Simulation summary

Within PBEsol ΔSCF on r²SCAN+rVV10 geometries, a C atom (in CH3; bonded to 3 H, and to 3 Mo of the surface) of reacted AlMe2(OiPr) (split into C4H10AlO (on Mo and O) and CH3 (on Mo)) on O-covered Mo(110) (0.50 ML, threefold sites, 2×1) (areal coverage of 0.89 per square nanometer) (remark: its lab check passed, but had no case like this; other products may be lower) is found to have a core-level C 1s binding energy (from the Fermi level, calibrated to one measured line) of 283.96 eV.
A C atom (in C4H12N2Si; bonded to 3 H and N; one of 4 alike) of reacted SiH2(NMe2)2 (split into C4H13N2Si (on Ru) and H (on Ru)) on pristine ruthenium (0001) substrate (areal coverage of 0.99 per square nanometer) was studied in r²SCAN ΔSCF on r²SCAN+rVV10 geometries (remark: its lab check passed, but had no case like this; other products may be lower; the hole is probably overscreened in this small cell; a charge-transfer final state, so the main line may lie higher), where its core-level C 1s binding energy (from the Fermi level, calibrated to one measured line) equals 285.71 eV.
Within RPBE ΔSCF on r²SCAN+rVV10 geometries, a C atom (bonded to 3 C, and to Ir of the surface) of intact adsorbed (1,3-cyclohexadiene)(methylcyclopentadienyl)iridium on pristine iridium (111) substrate (areal coverage of 0.98 per square nanometer) (remark: its lab check passed, but had no case like this; partly dissociated, with a bond stretched by over 18%) is found to have a core-level C 1s binding energy (from the Fermi level, calibrated to one measured line) of 284.51 eV.
Within PBEsol ΔSCF on r²SCAN+rVV10 geometries, a C atom (in C2H5; bonded to 2 H and C, and to Si of the surface) of reacted AlEt3 (split into C4H10Al (on O) and C2H5 (on Si)) on amorphous SiO2 with 4.1 Si-CH3 per nm² (coverage 0.69 per nm²) (remark: its lab check passed, but had no case like this; one small patch, and a learned potential made the glass; other products may be lower) is found to have a core-level C 1s binding energy (from the vacuum level of the adsorbate-free surface, calibrated to one measured line) of 289.45 eV.
Within PBEsol ΔSCF on r²SCAN+rVV10 geometries, a C atom (bonded to 2 O, and to Si of the surface) of intact adsorbed CO2 on clean NiSi(010) (Pnma setting, b the shortest axis) (areal coverage of 0.89 per square nanometer) (remark: its lab check passed, but had no case like this; the thin slab distorts; the surface is metastable, as it has a lower form) is found to have a core-level C 1s binding energy (from the Fermi level, calibrated to one measured line) of 286.57 eV.
A C atom (in C4H10Al; bonded to 2 H, C and Al; one of 2 alike) of reacted AlEt3 (split into C4H10Al (on Ge) and C2H5 (on Si)) on (100)-oriented Si0.5Ge0.5 with a bare surface (tilted dimers, p(2×2) superstructure) (areal coverage of 0.82 per square nanometer) was studied in PBEsol ΔSCF on r²SCAN+rVV10 geometries (remark: its lab check passed, but had no case like this; one random arrangement of the alloy; other products may be lower), where its core-level C 1s binding energy (from the vacuum level of the adsorbate-free surface, calibrated to one measured line) equals 288.56 eV.
A C atom (bonded to 3 H and Al; one of 2 alike) of intact adsorbed AlMe2Cl on Si(100)-(2×1) with one NH2 and one H coadsorbed on each dimer in a non-alternating arrangement along the row (areal coverage of 0.85 per square nanometer) was studied in r²SCAN ΔSCF on r²SCAN+rVV10 geometries (remark: its lab check passed, but had no case like this), where its core-level C 1s binding energy (from the vacuum level of the adsorbate-free surface, calibrated to one measured line) equals 287.59 eV.
A C atom (in CH3O; bonded to 3 H and O) of reacted SiMe3(OMe) (split into C3H9Si (on O) and CH3O (on Hf)) on (-111)-oriented monoclinic HfO2 after surface hydroxylation (2.3 × 10¹⁴ terminal and 2.3 × 10¹⁴ bridging OH groups/cm²) (areal coverage of 0.76 per square nanometer) was studied in r²SCAN ΔSCF on r²SCAN+rVV10 geometries (remark: its lab check passed, but had no case like this; other products may be lower), where its core-level C 1s binding energy (from the vacuum level of the adsorbate-free surface, calibrated to one measured line) equals 291.19 eV.
Within PBEsol ΔSCF on r²SCAN+rVV10 geometries, a C atom (bonded to 3 H and C) of intact adsorbed EtSH on Al2O3(0001) (α phase, clean surface) (areal coverage of 0.73 per square nanometer) (remark: its lab check passed, but had no case like this) is found to have a core-level C 1s binding energy (from the vacuum level of the adsorbate-free surface, calibrated to one measured line) of 290.53 eV.
Within PBEsol ΔSCF on r²SCAN+rVV10 geometries, a C atom (in C8H10O2Ru; bonded to 2 H, C and Ru; one of 2 alike) of the adsorbed product of the step Ru(dmbd)(CO)3 → Ru(dmbd)(CO)2* + CO* (dmbd = 2,3-dimethylbutadiene) on bare TiN(100) surface (areal coverage of 0.86 per square nanometer) (remark: its lab check passed, but had no case like this; the product may have lower forms; the hole is probably overscreened in this small cell; a charge-transfer final state, so the main line may lie higher) is found to have a core-level C 1s binding energy (from the Fermi level, calibrated to one measured line) of 284.00 eV.
Within PBEsol ΔSCF on r²SCAN+rVV10 geometries, a C atom (bonded to H, O and 2 C) of intact adsorbed AlMe2(OiPr) on NH2- and NH-covered beta-phase Si3N4(0001) (6.0 and 6.0 per nm², respectively) (areal coverage of 0.67 per square nanometer) (remark: its lab check passed, but had no case like this) is found to have a core-level C 1s binding energy (from the vacuum level of the adsorbate-free surface, calibrated to one measured line) of 290.15 eV.
Within RPBE ΔSCF on r²SCAN+rVV10 geometries, a C atom (bonded to H and 2 C, and to Ta of the surface) of intact adsorbed acetylacetone (enol) on bare, distorted (100) surface of cubic TaN (areal coverage of 0.65 per square nanometer) (remark: its lab check passed, but had no case like this; the thin slab distorts; the surface is metastable, as it has a lower form; the slab is probably too thin, so it may be 0.4 eV off; at best metastable, as a reacted form is lower) is found to have a core-level C 1s binding energy (from the Fermi level, calibrated to one measured line) of 284.69 eV.
A C atom (in C2H5S; bonded to 3 H and C) of reacted EtSH (split into C2H5S (on Co) and H (on Co)) on pristine cobalt (0001) substrate (areal coverage of 1.19 per square nanometer) was studied in PBEsol ΔSCF on r²SCAN+rVV10 geometries (remark: its lab check passed, but had no case like this; other products may be lower; the hole is probably overscreened in this small cell), where its core-level C 1s binding energy (from the Fermi level, calibrated to one measured line) equals 284.76 eV.
Within PBEsol ΔSCF on r²SCAN+rVV10 geometries, a C atom (in C5H5Ru; bonded to H, 2 C and Ru; one of 5 alike) of the adsorbed product of the step RuCp2 → Ru(C5H5)* + C5H5* on pristine tungsten (110) substrate (areal coverage of 0.88 per square nanometer) (remark: its lab check passed, but had no case like this; the product may have lower forms) is found to have a core-level C 1s binding energy (from the Fermi level, calibrated to one measured line) of 284.41 eV.
A C atom (in C2H5Zn; bonded to 2 H, C and Zn) of reacted ZnEt2 (split into C2H5Zn (on Co and Si) and C2H5 (on Si)) on Si-terminated bare CoSi2(111) surface (outermost trilayer Si-Co-Si) (areal coverage of 0.91 per square nanometer) was studied in PBEsol ΔSCF on r²SCAN+rVV10 geometries (remark: its lab check passed, but had no case like this; other products may be lower), where its core-level C 1s binding energy (from the Fermi level, calibrated to one measured line) equals 282.79 eV.
A C atom (in C3H9Si; bonded to 3 H and Si; one of 3 alike) of the adsorbed product of the step O-H* + SiMe3(NMe2) → O-SiMe3* + HNMe2 on hydroxylated β-Ga2O3(010) (5.8 terminal OH/nm², 5.8 bridging OH/nm²) (areal coverage of 0.73 per square nanometer) was studied in PBEsol ΔSCF on r²SCAN+rVV10 geometries (remark: its lab check passed, but had no case like this; the product may have lower forms), where its core-level C 1s binding energy (from the vacuum level of the adsorbate-free surface, calibrated to one measured line) equals 288.86 eV.